DFT results

Crystal	Symmetry	System	Functional	Remark	net magnetic moment μ [Bohr magnetons per atom]
CeCu3B	#221	using the CeRh3B cell parameters	PBEsol	doubtful	0.22